Calculated properties

With B3LYP, we obtain for MoS3 [Pnma] (biaxial ε∥ = +2.4%, (001) plane) a calculated E_gap of 1.95 eV.